Relaxed structures from a DFT study of Y on Al's site near the interface of amorphous Al2O3 on amorphous InGaZnO4

They can include metastable forms and reference structures, such as a clean host or a free molecule. Learned potentials proposed many of the starting structures, and made any amorphous part.

A periodic cell (Al52Ga20In20O158Zn20), relaxed in r2SCAN:
270
Lattice="11 0 0 0 11 0 0 0 25.6374" pbc="T T T"
Ga 8.337 3.882 0.13
O 0.255 10.062 0.241
O 7.729 10.18 0.291
In 2.77 4.096 0.447
Al 6.038 9.663 0.463
Zn 3.453 0.536 0.642
O 5.803 7.946 0.919
Ga 5.918 6.036 0.97
In 9.383 9.118 0.989
In 0.099 6.207 1.102
In 3.537 7.673 1.098
O 1.385 7.844 1.124
Zn 8.116 0.887 1.218
O 5.96 3.059 1.166
O 9.31 5.14 1.194
O 4.1 5.621 1.167
O 9.005 2.598 1.469
Zn 10.923 3.096 1.49
O 3.168 2.263 1.585
O 3.259 9.839 1.618
O 0.398 1.141 1.749
Zn 1.392 9.766 1.822
O 5.635 10.824 1.974
O 1.109 4.496 2.096
Ga 5.704 1.702 2.306
O 9.682 7.552 2.533
O 9.011 10.533 2.595
O 6.547 5.752 2.759
Zn 8.593 5.808 2.914
O 4.332 7.698 3.14
Ga 10.544 0.381 3.182
O 7.307 1.533 3.252
Ga 2.877 1.987 3.367
Zn 8.706 2.813 3.452
O 0.481 9.75 3.548
In 4.313 9.829 3.499
Zn 5.17 4.527 3.632
O 1.172 6.72 3.65
O 4.735 2.44 3.757
Ga 1.474 4.856 3.869
Ga 10.828 7.963 3.935
O 2.937 0.327 4.12
O 9.324 4.415 4.211
O 1.702 2.973 4.324
Zn 2.98 7.043 4.336
In 6.097 7.299 4.318
In 7.611 10.759 4.317
O 3.372 5.075 4.401
O 6.103 9.383 4.509
O 10.088 1.465 4.582
Zn 1.686 10.136 5.05
O 7.972 6.882 5.09
O 6.348 4.035 5.202
O 3.031 8.787 5.179
Ga 5.657 2.342 5.457
Zn 0.074 2.979 5.561
O 10.732 8.055 5.738
O 0.916 4.897 5.766
O 8.895 10.069 5.77
O 6.738 0.963 5.918
In 8.268 4.929 5.924
O 5.077 6.757 6.129
In 2.822 3.98 6.239
O 4.118 2.252 6.508
Zn 0.353 6.471 6.696
In 8.778 8.17 6.704
In 9.909 0.56 6.785
O 0.949 10.704 6.751
In 3.964 8.27 6.967
Zn 2.695 0.898 7.07
O 1.463 2.537 7.108
O 9.69 2.687 7.053
O 4.249 10.377 7.319
O 9.479 6.165 7.367
Zn 5.618 5.448 7.469
O 1.824 7.589 7.605
O 7.338 4.451 7.746
In 6.427 10.816 7.664
O 7.036 8.772 7.818
O 3.98 4.454 7.921
Ga 0.872 9.189 7.852
O 8.422 0.421 8.332
In 8.019 2.577 8.505
Ga 4.358 2.699 8.501
O 10.162 8.862 8.467
O 6.015 1.866 8.594
In 0.219 3.09 8.723
Zn 8.517 5.514 8.989
O 3.286 1.164 9.053
O 4.208 8.295 9.079
O 10.912 1.045 9.227
Ga 3.881 10.202 9.205
O 5.905 6.085 9.348
O 1.968 9.73 9.32
O 9.421 3.838 9.635
Zn 2.264 7.54 9.582
In 6.31 8.15 9.685
O 5.657 10.398 9.883
Zn 1.585 0.528 9.975
O 1.633 3.88 10.012
Ga 9.985 7.895 10.065
O 8.309 7.051 10.209
In 9.365 0.183 10.329
O 4.483 3.389 10.357
Ga 4.697 5.246 10.427
O 0.478 6.907 10.386
Zn 5.999 1.326 10.533
O 7.912 1.714 10.604
O 3.184 6.35 10.791
Ga 2.826 2.975 11.177
O 9.705 9.339 11.228
O 2.112 1.351 11.612
In 1.161 5.294 11.609
In 9.14 2.987 11.687
O 3.378 9.308 11.821
Zn 7.513 6.336 11.984
Ga 4.197 7.472 11.996
O 5.888 8.429 11.983
O 5.404 5.882 12.089
O 5.163 1.193 12.244
O 10.078 0.948 12.294
O 10.976 3.564 12.303
Zn 5.013 10.29 12.304
O 8.113 4.608 12.451
O 2.78 4.157 12.572
Ga 0.827 1.191 12.905
Ga 9.77 8.959 13.037
O 8.279 7.786 13.236
Ga 2.257 9.097 13.294
O 0.502 8.264 13.369
Zn 4.308 4.826 13.471
O 3.208 7.316 13.51
O 0.439 5.578 13.594
Ga 5.932 1.955 13.687
O 7.801 2.139 13.717
Ga 6.65 8.429 13.811
O 1.461 10.722 13.856
O 5.849 3.762 14.006
Al 10.99 3.938 14.097
Al 7.687 4.052 14.069
O 6.229 10.187 14.086
O 0.588 2.231 14.392
O 9.495 10.029 14.514
Al 0.587 6.958 14.584
In 9.312 1.149 14.843
O 9.345 3.735 14.879
O 7.393 5.591 15.019
O 3.028 9.204 15.096
Al 3.571 7.482 15.33
O 5.686 7.598 15.253
O 5.314 1.431 15.394
O 4.077 5.664 15.366
O 10.146 7.257 15.536
Al 1.852 10.405 15.623
O 1.901 6.727 15.689
Al 6.173 10.91 15.702
O 3.009 3.353 15.801
O 0.625 4.212 15.925
Al 5.777 5.706 15.859
Al 8.599 6.498 16.005
Al 9.773 8.998 15.956
Al 1.326 2.466 16.098
Al 2.369 5.011 16.072
O 7.822 0.317 16.25
O 2.177 0.95 16.304
O 8.146 8.271 16.323
Al 4.559 2.74 16.413
O 0.377 9.656 16.401
O 10.464 1.889 16.634
Al 9.748 3.598 16.719
O 5.711 4.095 16.791
O 5.5 9.733 16.824
Al 6.498 8.22 16.977
O 8.893 5.162 17.134
O 8.044 2.809 17.314
O 3.883 7.64 17.284
O 6.627 6.384 17.393
Al 7.26 4.345 17.644
O 2.665 10.1 17.719
Al 7.87 1.136 17.831
O 2.322 5.219 17.846
O 4.248 1.88 17.916
Al 4.149 9.284 17.871
O 1.508 2.588 18.034
Al 2.572 1.005 18.146
Al 0.91 9.546 18.131
Al 2.693 6.849 18.362
O 10.316 3.615 18.546
Al 10.832 1.796 18.625
O 1.27 7.847 18.56
O 6.477 0.492 18.703
O 10.186 9.108 18.725
O 0.851 0.233 18.793
Al 1.187 4.227 18.844
O 6.755 8.476 18.752
O 9.263 0.818 18.859
Al 7.221 6.773 19.178
O 8.985 6.767 19.3
O 7.466 4.736 19.366
Al 10.671 7.458 19.445
Al 5.064 1.453 19.467
Al 9.427 4.991 19.468
O 0.21 5.637 19.598
O 4.532 9.304 19.642
Al 9.416 10.299 19.783
O 3.308 0.82 19.899
O 3.536 6.684 19.907
Al 6.385 9.891 19.936
O 2.172 4.058 20.341
O 0.48 2.001 20.388
O 5.937 2.796 20.425
O 6.005 6.401 20.426
Al 0.988 0.261 20.669
O 7.997 9.932 20.672
Al 6.132 4.629 20.841
Al 4.818 7.739 20.791
O 1.986 9.732 20.803
O 5.568 0.317 20.907
Al 3.69 10.362 20.978
Al 3.012 5.438 21.052
O 10.443 10.552 21.116
O 9.505 4.745 21.211
O 10.967 7.636 21.17
Al 1.411 2.936 21.519
O 6.079 8.796 21.541
Al 6.57 1.614 21.694
O 4.449 4.619 21.711
Al 0.099 5.771 21.724
Al 1.633 8.203 21.828
O 1.861 6.348 21.979
O 3.606 8.316 22.043
O 8.204 2.193 22.219
O 7.027 4.723 22.443
Al 7.616 9.209 22.368
O 1.056 0.619 22.469
Al 8.638 3.932 22.475
O 0.58 4.05 22.523
O 2.798 2.487 22.566
O 3.813 10.905 22.736
Al 4.266 3.353 22.926
Al 10.677 10.383 22.875
O 7.106 0.016 23.073
O 5.537 2.098 23.074
O 9.268 9.275 23.089
Al 2.501 0.901 23.316
O 10.415 6.103 23.34
O 7.791 7.406 23.292
O 0.853 9.007 23.309
Al 5.35 0.067 23.643
Al 6.695 6.065 23.645
Al 9.545 7.577 23.613
Al 8.37 1.195 23.737
Al 4.268 8.164 23.714
O 5.104 6.663 23.77
O 9.29 3.925 24.129
O 9.994 0.627 24.162
Al 0.083 4.341 24.18
O 5.342 9.45 24.427
O 4.288 3.576 24.666
O 2.872 8.229 24.79
O 2.072 0.682 24.959
O 7.511 2.153 24.977
Al 1.081 8.559 25.027
Al 5.702 2.509 25.12
O 5.081 0.838 25.228
O 0.447 2.796 25.246
O 1.25 5.273 25.186
O 6.967 5.236 25.282
O 10.245 7.766 25.275
Al 0.374 0.963 25.456

A periodic cell (Al103Ga40In40O316YZn40), relaxed in HSE06:
540
Lattice="11 11 0 -11 11 0 0 0 25.6374" pbc="T T T"
Ga -2.627 3.771 0.138
O -3.41 9.453 0.216
O 0.239 9.931 0.214
O 0.35 20.91 0.23
O 7.908 10.185 0.377
Ga -2.853 14.832 0.365
In 2.595 14.95 0.431
In 2.679 3.997 0.484
Y 5.84 9.708 0.48
O -5.27 7.179 0.644
Zn -4.027 11.232 0.626
O 5.582 7.583 0.693
Zn -7.452 11.536 0.664
Zn 3.464 11.608 0.65
In -7.382 7.486 1.047
O -4.923 14.235 1.045
Ga -5.209 16.748 0.987
In -1.513 20.085 1.02
O -1.961 5.238 1.121
In -0.05 6.114 1.093
In 3.455 7.506 1.074
O 1.333 7.718 1.1
In -1.587 9.06 1.056
O -1.947 16.312 1.142
Ga 5.711 16.277 1.052
In -0.009 17.137 1.141
O 1.426 18.7 1.101
O 5.806 14.144 1.179
O 3.95 5.448 1.272
Zn 8.221 11.887 1.288
O 3.858 16.369 1.256
O -1.87 2.605 1.504
O 3.33 9.75 1.503
Zn 0.071 2.883 1.6
O -7.595 9.802 1.565
O -7.866 13.235 1.605
O 3.039 13.247 1.643
O -1.99 13.685 1.591
Zn -0.085 13.93 1.554
O 0.423 0.955 1.733
O 0.371 11.993 1.698
Zn -9.469 9.611 1.805
Zn 1.449 9.677 1.782
O 0.949 4.482 2.181
O 5.354 11.158 2.174
O 0.929 15.454 2.169
O -5.113 11.329 2.304
O -1.338 7.505 2.514
O -2.174 10.567 2.476
Ga 5.705 12.905 2.472
Ga -5.067 13.166 2.487
O -1.277 18.563 2.527
O 9.043 10.483 2.711
O -4.601 5.53 2.841
O -4.561 16.726 2.814
Zn -2.543 5.758 2.925
O -6.662 7.687 3.048
Zn -2.499 16.849 2.953
O 4.291 7.743 3.136
Ga -0.613 11.309 3.069
Ga 10.603 11.287 3.231
O 7.362 12.594 3.244
In -6.644 9.87 3.424
Ga -8.046 13.037 3.41
Ga 2.843 13.003 3.434
Zn -2.144 2.772 3.507
O 0.411 9.719 3.461
In 4.225 9.882 3.525
Zn -2.107 13.895 3.507
O 0.594 20.697 3.535
O 1.121 6.728 3.724
O 1.156 17.704 3.678
O -3.797 13.091 3.828
O -6.307 13.727 3.787
Ga -0.228 7.958 3.92
O 4.673 13.534 3.895
Zn 5.062 15.577 3.949
Zn -5.954 15.738 3.877
Ga 1.407 15.857 3.927
Ga -0.156 18.963 3.946
Ga 1.397 4.874 3.953
In -3.587 10.927 4.115
O 2.815 11.323 4.1
O -7.983 11.358 4.108
O -1.746 4.451 4.236
In -4.948 7.293 4.244
In 6.057 7.385 4.338
O 6.126 9.444 4.318
O -1.681 15.577 4.281
Zn 2.961 18.085 4.267
O 1.736 2.998 4.351
Zn 2.924 7.124 4.352
O -4.894 9.356 4.357
In 7.63 10.825 4.369
O 1.687 14.005 4.393
O -0.83 1.495 4.524
O 3.255 5.184 4.541
O -0.861 12.463 4.481
O 3.285 16.136 4.536
O -3.073 6.859 4.974
Zn 1.556 10.148 5.045
O -7.898 8.797 5.133
Zn -9.227 10.161 5.059
O -3.075 17.973 5.1
O 2.975 8.862 5.193
Ga -5.232 13.439 5.436
O 6.263 15.055 5.446
O -2.234 10.078 5.505
O -4.809 15.261 5.475
Zn 0.142 2.889 5.635
Ga 5.596 13.349 5.607
O -0.356 8.117 5.72
Zn 0.116 13.987 5.67
O -0.303 19.081 5.731
O 0.856 4.882 5.85
O 8.895 10.158 5.849
O 0.882 15.913 5.839
In -2.751 4.971 5.941
O -4.399 11.891 5.92
O 6.668 11.943 5.943
In -2.751 16.042 5.965
O -5.858 6.787 6.116
O 5.046 6.875 6.135
In 2.815 3.994 6.307
In 2.774 15.037 6.356
In -2.345 8.217 6.526
In -1.234 11.556 6.492
O -6.814 13.311 6.524
O 4.051 13.279 6.601
Zn 0.303 6.535 6.684
Zn 0.323 17.515 6.717
In -2.225 19.228 6.718
O -10.009 10.7 6.755
O 0.833 10.745 6.757
In -7.024 8.26 6.939
In 3.894 8.329 6.988
In 9.963 11.503 6.983
O -1.283 13.607 7.033
O -1.256 2.608 7.111
Zn -8.195 11.926 7.079
O 1.508 2.521 7.158
Zn 2.651 11.921 7.163
O 1.46 13.569 7.209
O -1.595 6.304 7.332
O -6.78 10.366 7.301
O 4.225 10.418 7.328
Zn -5.374 16.409 7.369
O -1.548 17.25 7.392
Zn -5.348 5.421 7.454
O 1.728 7.695 7.634
O 1.847 18.614 7.59
In -4.608 10.823 7.651
In 6.448 10.85 7.733
O -3.575 4.474 7.787
O -3.936 8.799 7.782
O 7.063 8.826 7.84
O -3.581 15.439 7.785
Ga 0.82 9.306 7.95
Ga 0.925 20.213 7.881
O 3.987 4.477 7.957
O 4.002 15.486 7.966
O -2.555 11.421 8.159
O 8.424 11.443 8.442
In -2.913 13.562 8.511
Ga -6.567 13.721 8.525
O -0.792 19.909 8.474
O 6.045 12.926 8.61
In 8.06 13.608 8.553
Ga 4.361 13.726 8.569
O -0.852 9.076 8.704
O -4.91 12.885 8.658
In 0.257 3.079 8.769
In 0.235 14.032 8.84
Zn -2.43 5.578 8.993
O -6.757 8.305 9.035
Zn -2.438 16.499 9.025
O 4.208 8.347 9.077
O -7.641 12.161 9.069
O 3.304 12.185 9.122
Ga -7.084 10.198 9.19
Ga 3.909 10.248 9.211
O -0.058 1.025 9.264
O -5.062 6.103 9.338
O 5.904 6.125 9.267
O -8.987 9.739 9.344
O 1.995 9.784 9.355
O -1.531 3.873 9.635
Zn 2.258 7.597 9.602
O -0.034 12.105 9.572
Zn 2.286 18.552 9.577
In 6.314 8.149 9.668
In -4.672 8.152 9.651
O -1.568 14.786 9.651
O -5.274 10.373 9.793
O 5.686 10.441 9.852
O 1.63 3.923 10.033
In -1.629 10.926 10.001
Zn -9.349 11.541 9.995
O 1.666 14.917 10.031
Ga -1.003 18.94 10.07
O -2.665 7.098 10.24
Ga -0.994 7.937 10.213
Zn 1.658 11.506 10.171
O -2.659 18.066 10.21
O -6.507 14.447 10.349
Ga 4.709 5.3 10.368
O 0.496 6.944 10.447
In 9.399 11.242 10.439
O 4.503 14.431 10.388
Ga 4.722 16.289 10.436
O 0.492 17.945 10.394
Zn -4.856 12.231 10.557
Zn 6.047 12.343 10.557
O -2.908 12.498 10.6
O 7.96 12.775 10.658
O 3.213 6.41 10.781
O 3.239 17.422 10.788
Ga 2.852 3.034 11.169
Ga 2.842 14.036 11.221
O -1.259 20.373 11.262
O -1.245 9.401 11.367
O -8.877 12.418 11.613
In 1.167 16.336 11.616
In -1.826 3.074 11.708
In 1.201 5.349 11.663
O 2.177 12.42 11.734
In -1.806 13.826 11.764
O 3.382 9.344 11.87
O -7.597 9.36 11.86
O 5.446 5.928 12.027
Zn -3.482 6.373 12.011
Ga -6.765 7.52 12.009
Ga 4.224 7.515 11.991
O -5.087 8.471 11.981
O 5.898 8.479 11.959
Zn -3.432 17.275 11.97
O -5.559 5.929 12.085
O -5.758 12.225 12.235
O -0.039 3.708 12.325
O 5.236 12.217 12.275
O -0.042 14.663 12.273
O -0.876 1.034 12.366
Zn -6.001 10.334 12.426
Zn 5.005 10.326 12.382
O -2.873 15.521 12.401
O 2.822 4.22 12.548
O -2.886 4.642 12.477
O 2.834 15.28 12.537
O -0.871 12.067 12.827
Ga 0.892 1.236 12.952
Ga 0.953 12.254 13.089
Ga -1.204 19.922 13.063
Ga -1.199 8.986 13.18
O -2.703 18.771 13.206
O -2.697 7.804 13.261
Ga -8.723 9.11 13.323
Zn 4.348 4.901 13.434
Ga 2.292 9.096 13.361
O 0.531 19.272 13.417
O 3.27 7.329 13.525
O 0.537 8.285 13.475
Zn 4.355 15.876 13.48
O 3.25 18.36 13.524
O 0.55 16.614 13.639
O 0.561 5.629 13.686
Ga -5.069 13.044 13.693
Ga 5.968 13.006 13.718
Ga 6.681 8.434 13.775
Ga -4.314 8.458 13.812
O -3.218 13.181 13.768
O 7.836 13.178 13.778
O -9.507 10.749 13.874
O 1.563 10.744 13.936
O -5.123 14.848 14.024
O 5.892 14.806 14.027
Al 0.038 4.007 14.13
Al -3.266 4.088 14.103
O -4.775 10.204 14.091
O 6.265 10.189 14.08
Al 0.073 14.983 14.068
Al -3.238 15.056 14.062
O 0.767 2.377 14.351
O 1.03 13.524 14.358
O 9.505 10.007 14.522
Al 0.625 6.994 14.708
O -1.496 9.947 14.695
Al 0.63 17.977 14.65
In -1.702 12.075 14.819
In 9.289 12.103 14.848
O -1.551 14.781 14.845
O -1.602 3.81 14.894
O -3.515 16.578 15.035
O -3.556 5.604 15.07
O -7.934 9.235 15.107
O 3.135 9.217 15.117
O -5.277 7.625 15.244
O 5.744 7.591 15.221
Al -7.379 7.512 15.335
Al 3.655 7.495 15.343
O 4.131 5.683 15.36
O 5.352 12.444 15.408
O -5.705 12.466 15.371
O 4.127 16.703 15.36
Al -9.103 10.44 15.64
O -0.827 18.264 15.58
O -0.801 7.233 15.699
Al 1.982 10.43 15.677
Al 6.195 10.91 15.691
Al -4.842 10.951 15.69
O 1.96 17.764 15.739
O 3.043 3.384 15.79
O 1.983 6.766 15.76
Al -5.16 16.677 15.812
Al -5.182 5.709 15.871
O 3.097 14.404 15.864
O 0.662 4.243 16.017
Al -1.199 20.005 15.987
Al 1.367 2.505 16.076
Al 2.448 5.038 16.079
Al -2.386 6.5 16.103
Al 1.435 13.522 16.105
O 0.68 15.269 16.086
Al 2.452 16.047 16.102
Al -2.379 17.51 16.077
Al -1.154 8.978 16.177
O -3.207 11.349 16.221
O 8.177 8.286 16.341
O 7.834 11.288 16.259
O -8.788 11.995 16.293
O 2.278 11.996 16.331
O -2.832 8.256 16.386
O 0.515 9.651 16.385
Al -6.425 13.773 16.41
O 0.413 20.684 16.379
O -0.528 1.857 16.519
O -0.45 12.883 16.492
Al 4.609 13.744 16.453
Al -1.237 3.55 16.711
Al -1.162 14.594 16.668
O 5.534 9.736 16.799
O -5.493 9.763 16.805
O -5.255 15.101 16.783
O 5.743 15.104 16.794
Al -4.509 8.232 16.943
Al 6.514 8.217 16.954
O -2.111 5.117 17.215
O -2.912 13.832 17.238
O -2.048 16.157 17.192
O -7.062 7.665 17.288
O 3.974 7.653 17.31
O 8.039 13.761 17.303
O -4.3 17.384 17.343
O -4.366 6.405 17.386
Al -3.708 15.343 17.621
Al -3.737 4.287 17.661
O 2.754 10.146 17.711
O -8.308 10.161 17.676
Al -6.849 9.315 17.833
Al 7.887 12.095 17.841
Al -3.123 12.184 17.772
O 2.497 5.197 17.85
Al 4.223 9.298 17.886
O -6.747 12.946 17.921
O 2.51 16.218 17.866
O 1.506 2.59 18.033
O 4.329 12.907 17.966
Al 1.021 9.578 18.095
Al -8.408 12.052 18.134
O 1.56 13.583 18.066
Al 0.943 20.585 18.099
Al 2.66 12.04 18.166
Al 2.731 6.862 18.33
Al 2.723 17.877 18.347
O -0.71 3.501 18.512
O 1.352 7.918 18.531
O -0.84 9.092 18.478
O -0.669 14.529 18.5
O -4.543 11.57 18.624
Al -0.117 12.794 18.587
O 1.368 18.948 18.568
O -0.796 20.101 18.643
Al -0.149 1.775 18.67
Al 1.149 4.287 18.667
O -4.285 8.5 18.718
O 6.709 8.473 18.734
O 6.5 11.45 18.727
O -1.687 11.815 18.718
Al 1.154 15.304 18.657
O -10.122 11.233 18.806
O 0.86 11.215 18.803
O 9.292 11.773 18.848
O 0.101 5.718 18.914
O 0.128 16.747 18.949
Al -1.564 5.032 19.245
Al -3.807 6.792 19.15
Al -0.317 7.423 19.236
Al -1.542 16.056 19.235
Al -3.797 17.778 19.163
O -2.066 6.829 19.302
O -3.53 15.751 19.333
O -2.057 17.836 19.326
Al -0.305 18.444 19.313
O -3.543 4.749 19.351
Al 5.13 12.426 19.519
Al -5.913 12.537 19.461
O -6.474 9.352 19.608
Al -1.556 10.296 19.598
O 4.535 9.33 19.662
Al -4.657 9.985 19.761
Al 9.44 10.246 19.765
O 3.388 11.792 19.892
O -7.702 11.899 19.883
O 3.481 17.718 19.941
O 3.442 6.735 19.953
Al 6.41 9.891 19.961
O 1.897 4.234 20.342
O 5.93 6.379 20.339
O 1.898 15.231 20.344
O 0.47 1.941 20.436
O -5.035 6.394 20.377
O 0.436 12.936 20.41
O 6.012 13.809 20.415
O -3.041 10.176 20.452
O -5.035 13.817 20.455
Al -6.157 7.768 20.724
O 8.029 9.913 20.677
Al -9.984 11.226 20.691
Al 0.89 11.217 20.685
Al 4.808 7.736 20.771
O 1.904 9.724 20.752
O -8.924 9.753 20.83
O -5.462 11.365 20.842
Al -4.86 15.637 20.816
Al 6.164 15.629 20.797
Al -7.25 10.479 20.924
O -1.258 4.671 20.966
O 0.067 7.489 20.955
Al 3.594 10.301 20.952
O -0.635 10.4 21.05
O 5.702 11.364 20.99
O -1.271 15.747 20.977
O 0.105 18.478 21.042
Al 2.933 5.478 21.07
Al 2.975 16.452 21.062
O -0.497 21.427 21.089
O -4.825 8.803 21.429
Al 1.32 2.999 21.488
O 6.103 8.762 21.486
Al 1.276 14.006 21.465
O 4.367 4.589 21.64
O 4.403 15.525 21.634
Al 1.587 8.174 21.748
Al 6.684 12.712 21.71
Al 0.033 5.796 21.779
Al -4.411 12.66 21.802
Al 0.07 16.771 21.826
Al 1.687 19.169 21.768
O -7.379 8.226 21.995
O 3.53 8.386 21.959
O 1.797 6.317 22.118
Al -3.43 9.633 22.086
O 1.848 17.269 22.14
O -2.76 13.373 22.229
O -3.82 4.786 22.331
O 8.289 13.292 22.301
O -3.863 15.904 22.342
Al -2.114 4.133 22.442
Al 7.577 9.245 22.393
Al -2.19 15.249 22.418
O -9.945 11.516 22.51
O 0.935 11.486 22.487
O -8.275 13.488 22.518
O 2.652 13.485 22.505
O 0.484 4.015 22.623
O 3.741 11.006 22.623
O 0.429 14.983 22.622
O -7.128 10.92 22.733
Al -0.45 10.27 22.839
O -4.046 11.098 22.945
Al 4.166 14.289 22.884
Al -6.824 14.399 22.921
Al -0.303 21.269 22.859
O -1.192 6.055 23.016
O -1.98 9.121 22.969
O -1.726 20.171 23.033
O 7.169 11.04 23.108
O 5.567 13.163 23.068
O -5.4 13.374 23.114
O 0.699 8.883 23.242
O -1.133 16.929 23.168
Al -8.488 11.878 23.296
Al 2.392 11.879 23.269
O 0.876 19.883 23.275
O 4.957 6.578 23.485
Al 5.324 11.1 23.46
O -3.404 18.535 23.512
O -5.95 6.422 23.586
Al -6.832 7.884 23.612
Al 4.167 8.101 23.613
Al -4.414 17.094 23.621
Al -4.4 5.746 23.718
Al -1.719 7.513 23.726
Al -5.649 10.788 23.693
Al -1.652 18.521 23.692
Al 8.433 12.218 23.773
Al -2.275 12.803 23.848
O 5.243 9.424 24.079
O -1.62 3.797 24.194
O -3.406 7.163 24.172
O -5.617 9.099 24.219
O 10.035 11.527 24.184
O -1.03 11.562 24.158
O -1.743 14.591 24.198
Al 0.15 3.938 24.314
Al 0.041 15.006 24.305
O 4.125 14.442 24.642
O 2.796 8.107 24.732
O -6.87 14.472 24.693
O 2.876 19.023 24.766
O -8.829 11.554 24.947
O 2.078 11.571 24.932
Al 1.018 8.428 24.97
Al -5.309 13.509 24.989
Al 1.094 19.395 24.994
O -4.288 4.645 25.142
O 5.108 11.795 25.15
O -3.516 12.938 25.099
O 7.539 13.041 25.106
Al 5.716 13.54 25.074
O 1.088 5.122 25.218
O -0.75 7.674 25.214
Al -4.426 8.206 25.179
O -5.81 11.744 25.197
O -4.179 16.112 25.168
O 1.03 16.144 25.201
O -0.729 18.67 25.226
O 0.591 2.571 25.328
O 0.512 13.61 25.297
Al 0.459 0.748 25.461
Al 0.379 11.776 25.466
